Calculated properties

formula	system	theory	remark	result
m-Hf0.5Zr0.5O2 (100) slab in vacuum (P21/c, 6 cation layers)	alternating Hf/Zr layers, coverage of 2 H2O per 27 Å² surface cell on each side	LDA on r²SCAN+rVV10 geometries	not checked against measurements	E − E_ref (ref.: bulk monoclinic P21/c with isolated H2O at 0 K) -158.8 meV per cation
m-ZrO2 (110) slab in vacuum (P21/c, 8 cation layers)	H2O coverage of 1 per 39 Å² on each side	r²SCAN+rVV10	not checked against measurements	E − E_ref (ref.: bulk monoclinic P21/c with isolated H2O at 0 K) 274.0 meV per cation
a free-standing (110) film of 8 cation layers cut from polar orthorhombic (Pca21) HfO2	polar axis c, with 4 H2O taken up on each face per 36 Å² cell	one-shot HSE06 on r²SCAN+rVV10 orbitals and geometries	not checked against measurements	E − E_ref (ref.: bulk monoclinic P21/c with isolated H2O at 0 K) -68.6 meV per cation; parent-crystal ΔE vs. bulk monoclinic (P21/c) 71.9 meV per cation